{"formula": "amorphous In-Ga oxide (In:Ga = 1:1)", "case": "O atom (bonded to 2 In and 1 Ga; 3.80 Å from the defect) at an O vacancy (charge 0; the missing O was bonded to 2 In and 2 Ga; nearest metals Ga at 1.3 Å, In at 1.9 Å, In at 2.2 Å, Ga at 2.6 Å and Ga at 3.6 Å)", "xc": "DFT (r2SCAN)", "remark": "such values missed their lab check; a learned potential made the glass", "NQCC C_Q for ¹⁷O [MHz]": 3.42, "quadrupolar asymmetry parameter η_Q": 0.79}
{"formula": "reaction Ir(EtCp)(cod)(g) + 26/5 N2H4(g) → Ir(s) + 52/5 HCN(g) + 13/2 H2(g) + 23/5 CH4(g)", "case": "cod: 1,5-cyclooctadiene", "xc": "optB88-vdW//rev-vdW-DF2", "remark": "this method missed its lab check, putting depositions too far uphill", "reaction energy from total electronic energies [eV]": 7.04, "ΔG_rxn (200 °C, each gas at 1 bar) [eV]": -6.50, "ΔG_rxn (300 °C, each gas at 1 bar) [eV]": -8.79, "ΔG_rxn (400 °C, each gas at 1 bar) [eV]": -11.09}
{"formula": "a-Ga-Zn-O (cation ratio Ga:Zn = 1:1)", "case": "O atom (bonded to 1 Ga and 2 Zn; 2.81 Å from the defect) at an O vacancy holding one H (charge -1; as H on metal; the missing O was bonded to 2 Ga and 1 Zn; nearest metals Ga at 1.9 Å, Zn at 2.1 Å, Ga at 2.6 Å, Zn at 3.0 Å and Zn at 3.1 Å)", "xc": "DFT (r2SCAN)", "remark": "such values missed their lab check; a learned potential made the glass; metals trap two of the electrons", "NQCC C_Q for ¹⁷O [MHz]": 4.02, "quadrupolar asymmetry parameter η_Q": 0.45}
{"formula": "unsupported 10-cation-layer (111) slab cleaved from ferroelectric o-HfO2 (Pca21)", "case": "P ∥ c, OH⁻(ads) on the P+ face and H⁺(ads) on the P− face, 1 of each per 45 Å² cell", "xc": "r²SCAN+rVV10", "remark": "not checked against measurements", "surface formation energy (mean of both faces, relative to the crystal and free H2O at 0 K) [J/m^2]": 1.3, "relative energy (references: bulk monoclinic P21/c and free H2O, 0 K) [meV per cation]": 224.9, "energy of the parent bulk crystal relative to the bulk monoclinic (P21/c) phase [meV per cation]": 44.8, "adsorption energy ΔE_ads of H2O on the bare slab, normalized per pair of surface charges added (negative if stabilizing) [eV]": -3.778}
{"formula": "α-cristobalite SiO2(101) surface with 4.9 single silanol groups per nm²", "case": "band of the antisymmetric Hf-Cl stretch of Cl bonded to Hf (one mode per cell) at the reacting site after the step Sn-O-H* + HfCl4 → Sn-O-HfCl3* + HCl (earlier: SnCl4 binds at O-H and loses Cl as HCl, then H2O replaces the grafted group's Cl with OH, releasing HCl (three times)), cell covering 1.6 square nanometres", "xc": "rev-vdW-DF2", "remark": "the product may have lower forms", "average bond length for the stretching mode [angstrom]": 2.395}
{"formula": "α-alumina", "case": "Hf_Al-O_i, net charge -1 e", "xc": "DFT (r2SCAN)", "O Bader charge (one atom, 1.0 Å from the defect center) [e]": -1.51, "O Bader charge (one atom, 1.8 Å from the defect center) [e]": -1.50, "O Bader charge (mean of 2 atoms, 2.2 Å from defect centre) [e]": -1.56, "Al Bader charge (one atom, 2.3 Å from the defect center) [e]": 2.52, "Al Bader charge (one atom, 2.5 Å from the defect center) [e]": 2.51, "Al Bader charge (one atom, 2.6 Å from the defect center) [e]": 2.52}
{"formula": "rutile titanium dioxide", "case": "point defect Hg_Ti, net magnetization 1 μB (q = +1), 0 μB (q = 0)", "xc": "DD-r²SCAN", "remark": "one charge is never the lowest (negative U); depends on the cell's size", "E(+/0) - E_VBM [eV]": 0.93, "E_CBM - E(+/0) [eV]": 2.55}
{"formula": "Si-centred dangling bond with C₃ back-bonds near the nitrogen-incorporated SiO2/4H-SiC polar-face interfaces", "case": "0.7 Å into the 4H-SiC from interface 1, the Si face, (0001), of 4H-SiC against nitrided SiO2, total charge 0, reaction: Si-F + H2O → Si-OH + HF", "xc": "RPBE", "remark": "one path at one site in one model; an end point may not be fully relaxed; the path dips below its start; not checked against measurements", "energy of the reaction's starting structure, taking the isolated uncharged passivated site plus H2O in vacuum as zero [eV]": 1.10}
{"formula": "N-Ga2Al dangling bond near the polar Al0.25Ga0.75N/Si3N4 interfaces", "case": "0.8 Å into the Al0.25Ga0.75N from interface 2, the N face, (000-1), of Al0.25Ga0.75N against Si3N4, total charge 0, reaction: N-H + H′2 → N-H′ + HH′", "xc": "HISS + transition-state theory with a kT/h prefactor", "remark": "one path at one site in one model; more than one step, with one saddle converged; not checked against measurements", "lg(k_f/s⁻¹), ZPE-corrected, at 125 °C": -12.8, "lg(k_f/s⁻¹), ZPE-corrected, at 400 °C": -2.1, "log10 of the ZPE-corrected reverse rate constant in s⁻¹ at 125 °C": -12.8, "log10 of the ZPE-corrected reverse rate constant in s⁻¹ at 400 °C": -2.1}
{"formula": "clean monoclinic ZrO2(-111) surface", "case": "F atom (bonded to B, and to Zr of the surface; one of 2 alike) of intact adsorbed BF3, adsorbed at an areal density of 0.75/nm²", "xc": "HSE06 ΔSCF on r²SCAN+rVV10 geometries", "remark": "not checked against measurements", "F 1s binding energy minus that of F bonded to B in gaseous BF3 [eV]": -3.69}
{"formula": "orthorhombic NiSi (nickel monosilicide)", "sg": "No. 62", "case": "point defect C_i, energetically preferred site, C with 3 Si and 3 Ni neighbors", "xc": "DFT (r2SCAN)", "shortest C-Si interatomic distance [angstrom]": 1.81, "shortest C-Ni interatomic distance [angstrom]": 1.91, "C offset from the nearest ideal Ni position [angstrom]": 1.54}
{"formula": "Si0.5Ge0.5(100) with Si–Ge dimers carrying OH on Si and H on Ge, on alternate sides of the row", "case": "etch step (*GeH)(*Si)2Si(OH) + H2O(g) → (*GeH)(*Si)Si(OH)2 + *SiH (H2O breaking the Si-Si back bond), Si site with starting neighbours O 1.66 Å, Si 2.35 Å, Si 2.37 Å, Ge 2.47 Å, cell area 1.22 nm²", "xc": "RPBE//r²SCAN+rVV10", "remark": "r2SCAN+rVV10 missed its lab check on barriers; one random arrangement of the alloy", "E(TS) − E(adsorbed state) [eV]": 1.72, "transition state energy with respect to the separated reactants [eV]": 1.51, "reverse activation energy [eV]": 1.51}
{"formula": "In2O3 (cubic, Ia-3) with a substitutional Sb content of 4.8×10²⁰/cm³ (1.56% of In lattice sites)", "case": "periodically repeated neutral dopants, site with 6 O neighbors, r2SCAN lattice constants of the pristine host, no SOC", "xc": "DFT (r2SCAN)", "remark": "the same calculation in HSE06 missed its lab check", "theoretical dopant-induced band-gap change ΔE_g between host-derived band edges [eV]": -0.099}
{"formula": "(001)-oriented monoclinic HfO2 on amorphous SiO2", "case": "O atom (bonded to 1 H at 0.98 Å, 1 Si at 1.68 Å and 1 Hf at 2.33 Å; bonded to the added H; 1.5 Å into the amorphous SiO2 from the interface) at an O vacancy with added 2 H (charge +4; 0.1 Å into the amorphous SiO2 from the interface) in a stack", "xc": "PBEsol ΔSCF on HSE06 geometries", "remark": "atoms' shifts narrowly missed their lab check; one small model of the interface; the passivant doesn't stay bonded at the defect; includes this model's interface dipole", "O 1s XPS peak shift on the binding-energy scale, measured from the mean position inside the defect-free monoclinic-phase HfO2 [eV]": 3.85, "initial-state component of the O 1s CLS vs. the mean line in the interior of pristine m-HfO2 [eV]": 2.36, "final-state contribution to the O 1s core-level shift relative to the average line inside defect-free monoclinic HfO2 [eV]": 1.49}
{"formula": "β-gallium oxide", "sg": "No. 12", "case": "Be_Ga-Zr_Ga, charge +1, spin 1/2, on the Ga site with 4 O at a mean 1.84 Å and the Ga site with 6 O at a mean 2.00 Å, about C1 symmetry, nucleus: Zr with 6 O at 2.02 to 2.16 Å, part of the defect, 4.69 Å from the atom with the most spin", "xc": "hybrid DFT (HSE06)", "e²qQ/h (⁹¹Zr) [MHz]": -29.3, "electric field gradient asymmetry parameter": 0.50, "net unpaired spin inside the atomic Voronoi polyhedron [electrons]": 0.000}
{"formula": "Sb_Zn-doped Zn2SnO4 (P4122) at 6.25% site fraction, 1.5×10²¹ Sb/cm³", "case": "periodic neutral doping, 4 O neighbour shell, cell fixed at the r2SCAN lattice of the undoped host, site symmetry 2", "xc": "DFT (r2SCAN)", "remark": "not checked against measurements", "(c − c₀)/c₀ expected on cell optimisation [%]": 1.003, "basal-plane strain upon cell relaxation [%]": 0.768, "fractional lattice constant change divided by dopant number density [Å³]": 5.49, "theoretical ΔE_g from dopant-induced strain only [eV]": -0.110}
{"formula": "4H-SiC(000-1) with single-bilayer steps and hydrogen passivation everywhere but the reaction site", "case": "reaction SiF4(g) → SiF3* + F* (dissociative adsorption; SiF3 goes to the Si atom and F to the C atom) at an atom of a step's edge and the lower terrace's nearest (bare Si and bare C), cell cross-section 2.62 nm² parallel to the surface", "xc": "RPBE//r²SCAN+rVV10", "remark": "not checked against measurements", "binding energy before reaction (negative if bound) [eV]": 0.11, "ΔE_rxn from the separated reactants to the product [eV]": 0.04, "ΔE_rxn from the separated reactants to the product, at the most favourable site found [eV]": -1.49}
{"formula": "heavily beryllium-doped GaAlAs2 (P-4m2) with 12.5% gallium-site substitution (1.4×10²¹ cm⁻³)", "case": "long-range-ordered alloy, regularly spaced neutral dopants, constrained to the pristine r2SCAN cell, no SO coupling", "xc": "TASK on r²SCAN geometries", "remark": "the same calculation in HSE06 missed its lab check", "c-axis optical effective mass of the pure host with the Fermi level rigidly shifted to give the same hole density [m_e]": 0.503, "conductivity effective mass perpendicular to c for the undoped host with rigid bands at the same hole concentration [m_e]": 0.503}
{"formula": "surface step NH3* + F* → NH2* + HF* on an Ru(0001) slab carrying 11.8 preadsorbed F atoms per nm²", "case": "1.02 nm² of surface per periodic cell", "xc": "harmonic transition-state theory on rev-vdW-DF2", "remark": "this method missed its lab check on clean surfaces' barriers", "log10 of the forward reaction rate per site in s⁻¹ at unit coverages and 200 °C": -3.4, "log10 of the forward reaction rate per site in s⁻¹ at unit coverages and 300 °C": -0.6, "log10 of the forward reaction rate per site in s⁻¹ at unit coverages and 400 °C": 1.4}
{"formula": "parallel-plate capacitor of wurtzite-type Al0.67Sc0.33N(0001) with both Pt(111) plates grounded", "case": "8 cation planes thick, ordered alloy with zigzag chains of the rarer cation, fcc Pt strained to fit the film, single domain, with In in place of all the outermost cations at its top interface, at the bottom electrode", "xc": "PBEsol on r²SCAN+rVV10 geometries", "remark": "the same calculation in r2SCAN+rVV10 missed its lab check; a band edge is near the Fermi level in r2SCAN+rVV10, so carriers may spill into the film; an interface reacted; includes any change in the interface's bonding", "ΔΦ_B for electrons (P away from electrode − P toward electrode) [eV]": -0.04}
{"formula": "cubic TiC (titanium carbide)", "sg": "No. 225", "case": "In diffusing by the vacancy mechanism, substituting for C, as a complex with a vacant C site", "xc": "RPBE on r²SCAN geometries", "remark": "not checked against measurements; activation energies built on it missed their lab check", "activation energy for migration in three dimensions [eV]": 2.85, "highest saddle-point energy for solute jumps, relative to the most stable solute–vacancy pair [eV]": 1.69}
{"formula": "pristine Co(0001)", "case": "surface Co atom (bonded to H and 9 Co; level with the adsorbate-free surface's top heavy atom; one of 4 alike) beside the adsorbed product of the step SiH3* → SiH2* + H* (earlier: SiH4 dissociates at its bond to H), adsorbed at an areal density of 1.19/nm²", "xc": "RPBE ΔSCF on r²SCAN+rVV10 geometries", "remark": "its lab check passed, but had no case like this; its calibration, in a metal, may not carry over; the product may have lower forms; about the mean of a spin-split line", "Co 2p3/2 BE (vs. E_F, one-point calibration to experiment) [eV]": 778.16}
{"formula": "In-Ga-Zn oxide (amorphous, 3:2:1 metal atomic ratio)", "case": "In atom (neighbours O at 2.06, 2.13, 2.25 and 2.54 Å; H at 1.71 Å; nearest metal Zn at 3.05 Å; 1.71 Å from the defect) at an O vacancy with one H 2.8 Å away (charge -1; as H on metal; the missing O was bonded to 4 In; the metals nearest to the vacant site are In at 1.7 Å, In at 2.0 Å, In at 2.2 Å, In at 2.4 Å and Ga at 3.4 Å)", "xc": "DFT (r2SCAN)", "remark": "not checked against measurements; a learned potential made the glass; it may ionize in a larger cell; metals trap two of the electrons, and in HSE06 such forms are almost never as stable as charge +1; without the cell's charged background, about 0.2 eV higher per unit of positive charge; with the core hole its sign may differ", "initial-state In 1s core-level binding energy shift relative to the In average in the defect-free film [eV]": 0.03, "initial-state In 1s core-level binding energy shift relative to the same atom in the defect-free structure [eV]": -0.07}
{"formula": "gaseous PCl2(NEtMe)", "case": "name: dichloro(ethylmethylamino)phosphine", "xc": "G0W0@ωB97X-D3(BJ)//ωB97X-D3(BJ)", "remark": "not checked against measurements", "binding energy of the occupied level numbered 16 from the HOMO, degenerate sets counted once [eV]": 20.9, "binding energy of the occupied level numbered 17 from the HOMO, degenerate sets counted once [eV]": 22.8, "binding energy of the occupied level numbered 18 from the HOMO, degenerate sets counted once [eV]": 24.5, "binding energy of the occupied level numbered 19 from the HOMO, degenerate sets counted once [eV]": 24.7, "binding energy of the occupied level numbered 20 from the HOMO, degenerate sets counted once [eV]": 25.9, "binding energy of the occupied level numbered 21 from the HOMO, degenerate sets counted once [eV]": 29.0}
{"formula": "rutile tin dioxide", "case": "point defect Sc_Sn, most stable configuration of each charge state", "xc": "HSEsol", "remark": "the supercell may bias an open shell's anisotropy; not checked against measurements", "algebraically smallest eigenvalue of P_ij, the elastic dipole tensor, in the 0 charge state (positive if the crystal expands) [eV]": 1.5, "intermediate eigenvalue of the elastic dipole tensor in charge state 0 (positive for lattice expansion) [eV]": 3.8, "highest principal component of the elastic dipole tensor, P_max (charge state 0, positive for expansion of the host) [eV]": 6.6}
{"formula": "wet-etch reaction in which aqueous OH⁻ breaks the Si-Si bond of silicon modeled as a Si(OH)3-SiH2SiH3 cluster", "case": "microsolvated by 3 extra waters, 1 mol/L etchant, associative route", "xc": "DLPNO-CCSD(T)/CBS//B3LYP-D4 plus ωB97M-V/SMD solvation", "remark": "this method missed its lab check", "ΔG of the reactant complex vs. separated reactants (25 °C) [kJ/mol]": -16.9, "activation free energy from the separated reactants to the first transition state (Si–O bond formation) at 25 °C [kJ/mol]": 36.5, "G_rel of the 1st intermediate (adduct, T = 25 °C, referenced to separated reactants) [kJ/mol]": 5.6, "relative Gibbs energy of TS2 (Si-Si cleavage, 25 °C, separated reactants = 0) [kJ/mol]": 16.1, "Gibbs energy of the 2nd intermediate with respect to the infinitely separated reactants at 25 °C (bond ruptured, new group attached to the centre) [kJ/mol]": -28.9, "ΔG‡ for H transfer via TS3 measured from the separated reactants at 25 °C [kJ/mol]": -16.1}
{"formula": "Rh(hfac)(CO)2 adsorbed on Rh(211) precovered with 11.2 B per nm²", "case": "1.78 nm² cell, hfac: hexafluoroacetylacetonate", "xc": "rev-vdW-DF2", "remark": "this method missed its lab check on clean surfaces", "energy of adsorption (negative = exothermic) [eV]": -3.27}
{"formula": "perovskite BaTiO3/BaSnO3 (001) superlattice", "case": "1 and 1 cation planes in turn, stress-free, space group Amm2, pseudocubic axes a ≤ b", "xc": "r²SCAN+rVV10", "remark": "this method missed its lab check", "soft-mode frequency (E ∥ a) [1/cm]": 272, "soft phonon frequency for polarization along b [1/cm]": 272, "c-axis soft-mode frequency [1/cm]": 151, "Δε_soft/ε_ion along a": 0.30, "soft-mode fraction of the ionic dielectric constant along b": 0.30, "soft-mode dielectric strength normalised to the sum over all polar phonons (E ∥ c)": 0.19}
{"formula": "a shorted capacitor of polar (Pca21) Hf0.5Zr0.5O2 (001) between Ti-ended TiN(111) electrodes", "case": "8 cation planes thick, ordered alloy, rock-salt TiN strained to fit the film, abrupt single-domain model, polarization counted from cubic fluorite, with Nb in place of the metal of the electrode's first plane at its top interface, polarized toward the top interface", "xc": "TASK on r²SCAN+rVV10 geometries", "remark": "not checked against measurements; the reference film became distorted at an interface", "change in the top-interface n-type Schottky barrier height relative to the unmodified interface [eV]": 1.66}
{"formula": "aqueous cleavage of the Ge-Si bond of Ge(OH)-Si at a corner of a ten-atom cage cut from silicon and capped with H, as on a (111) face, with Si elsewhere (a cluster model of SiGe) by HF", "case": "direct reaction in 1 M etchant without forming an adduct, 3 extra explicit solvent waters", "xc": "ωB97M-V/SMD//B3LYP-D4", "remark": "this method missed its lab check; ωB97M-V's barriers for Ge and SiGe are far above those from measured etch rates", "Gibbs free energy of activation ΔG‡ at 25 °C for the greatest climb from the reactants or any previously reached minimum [kJ/mol]": 152.4, "decadic logarithm of the Eyring–Polanyi rate per bond in s⁻¹ at 25 °C with etchant at 1 mol dm⁻³": -13.9, "dilute-limit log k at 25 °C (k = second-order Eyring rate constant per bond in M⁻¹ s⁻¹)": -13.9}
{"formula": "In-Ga-Zn oxide (amorphous, 2:1:3 metal atomic ratio)", "case": "In atom (with a share of the trapped electrons; neighbours O at 2.07, 2.11, 2.21 and 2.64 Å; nearest metal In at 2.74 Å; 3.52 Å from the defect) at interstitial H (charge -1; as a hydroxyl; nearest metals Zn at 2.4 Å, Zn at 2.5 Å, Ga at 2.5 Å, In at 2.8 Å and Ga at 3.0 Å)", "xc": "DFT (r2SCAN)", "remark": "such values missed their lab check, which had only other elements; a learned potential made the glass; metals trap two of the electrons, and in HSE06 such forms are almost never as stable as charge +1; includes a lasting rearrangement of the glass", "C_Q (e²qQ/h) of ¹¹⁵In [MHz]": -294, "quadrupolar asymmetry parameter η_Q": 0.85}
{"formula": "(Be, Sn)-codoped w-GaN with Be on 4.17% and Sn on 4.17% of cation sites", "case": "0 GPa, one Ga44Be2Sn2N48 quasirandom supercell, lowest of the unconstrained ferroelectric switching paths found, 48 formula units", "xc": "r²SCAN+rVV10", "transition-state volume per cation [Å³]": 23.13, "c/a ratio in the transition-state geometry": 1.645, "theoretical energy band gap (at the transition state) [eV]": 2.1}